In4AsSb3 (space group C2/m), (010) surface, 4.2 Å film | GGA-PBEsol (remark: doubtful) | density of states within about 0.2 eV of the Fermi level 0.409 states/eV per atom
Mg₃Sc₄Cu (space group P4/mmm, No. 123) | HSE | density of states within about 0.4 eV of the Fermi level 0.605 states/eV per atom
Ge₂ZrF₈ (space group C2/m, No. 12) | vdW-DF3-opt2 (remark: doubtful) | mean electron effective mass 1.59 electron masses
FeIn3 (space group P42/mnm) | PET-OMat-S (machine-learned potential) | bulk modulus 76 GPa
In₂STe₂(100) surface (space group Imm2, No. 44), 6.5 Å film | PET-OMAD-S (machine-learned potential) | surface energy 0.39 J/m²
Ir3Zn (space group P-6m2) | GGA-PBEsol | volume 13.9 Å³ per atom
Tl₃BS₃ (space group P2₁/m, No. 11), Co(B) center, 1 in 4 | HSE | theoretical widest gap near the Fermi level 1.286 eV | theoretical gap between filled and empty levels 1.286 eV | net spin moment of the cell 4 μB | largest spin moment on one atom 2.607 μB
IrNi₂Sb₆ (space group P3̄1m, No. 162), Co(Ni) center, 1 in 6 | PBEsol+DMFT | largest lasting moment of a d shell in the paramagnet 0.110 μB | largest instantaneous moment of a d shell 1.317 μB
Hf2ZrNi2Si3 (space group C2/m), Pd substituting for Ni (site 1 of 2), 1 in 12 | vdW-DF2 (remark: doubtful: it includes the strain energy of another functional's geometry) | substitution energy 0.26 eV
AgCoF₄(010) surface (space group Cmmm, No. 65), 10.9 Å film | GGA-PBEsol (remark: not the ground state) | net magnetic moment 0.64 μB per atom
Ga7AlSiAs7 (space group P1), far pair | HSE | theoretical widest gap near the Fermi level 1.472 eV | theoretical gap between filled and empty levels 0.000 eV
ZrNi₂Sn(101̄0) surface (space group P6₃/mmc, No. 194), 11.0 Å film | GAM (remark: doubtful: it includes the strain energy of another functional's geometry) | surface energy 2.27 J/m²
CoPt₂Ni₃ (space group Cm, No. 8) | EAM (force field) | bulk modulus 200 GPa
RuRhPt₂Al₄ (space group P4mm, No. 99), V(Al)⁰ center (next to 8 Pt), 32-atom cell | HSE | density of states within about 0.4 eV of the Fermi level 0.213 states/eV per atom
BaLaNiRuO6 (space group I-4), Cr substituting for Ru, 1 in 4 | HSE | theoretical gap between filled and empty levels 1.877 eV | net spin moment of the cell 18 μB | largest spin moment on one atom 1.841 μB
MnAgAl2 (space group P4/mmm), (110) surface, 9.8 Å film | WC | net magnetic moment 0.66 μB per atom